We ran r²SCAN+U on Mn2GeO4 (Pbam) and found that its shear modulus of elasticity is 73 GPa and its Young's modulus is 194 GPa. We ran Boltzmann equation in r²SCAN on CdAl4P4S (I-4) (temperature: 300) and found that its r²SCAN-calculated mean κ_ph at room temperature is 12.6 W/(m·K), its lattice contribution to the thermal conductivity along the least conducting axis at room temperature, calculated by solving the BTE with the r²SCAN functional is 12.08 W/(m·K), its κ_L anisotropy (max/min) at room temperature from the r²SCAN phonon BTE is 1.07, its mean fractional phonon linewidth at room temperature from r²SCAN Boltzmann transport calculations is 0.67 % and its fractional contribution of intermode tunnelling to κ_ph at room temperature from the phonon Boltzmann equation in r2SCAN is 1.11 %. We ran r2SCAN on Mg3P2 (Pn-3m) and found that its ΔE_f is -0.63 eV per atom. In the lab, Mg3P2 (Ia-3) shows a formation enthalpy of -464.6 kJ/mol (298 K, relative to white phosphorus). We ran r2SCAN on RuWB4 (Pmma) and found that its total magnetic moment per atom is 0.00 μB/atom. When Cd5P2I4(010) (C222) is calculated with r²SCAN+rVV10 (remark: may be polar), the surface energy σ is 0.58 J m-2. When ZrBiSrCs3Te3 (P-1) is calculated with r2SCAN, the total magnetic moment per atom is 0.00 μB/atom. When LaTh3C2N2 (R-3m) (spin-orbit: if heavy) is calculated with the Boltzmann equation for a metal (r²SCAN, scaled by Ziman's formula, with PBEsol's spin-orbit correction), the phonon-limited resistivity at 77 K from the Ziman formula (r2SCAN, including any spin-orbit correction) is 3.71 μΩ-cm. We ran r²SCAN+rVV10 on rhombohedral NbKO3 (R3m) and found that its calculated density is 4.65 g/cm³, its formation energy ΔE_cp relative to the most competing phases is -91 meV per atom and its E_coh is 6.06 eV per atom. When NbKO3 (distorted perovskite, Amm2) is measured, the density is 4.62 g/cm³. We ran r2SCAN on MgSr4BaSiTe4(001) (P4/nmm) and found that its surface energy σ is 0.23 J m-2. When Ir2Si3Te3 (R-3) is calculated with r2SCAN, the ΔE_f is -0.44 eV per atom. We ran r²SCAN+rVV10 on Bi2Nd3O2(105) (I4/mmm) and found that its E_vac − E_F is 3.86 eV. We ran r2SCAN on Tc2ScSiC(110) (Cmcm) and found that its E_vac − E_F is 3.36 eV.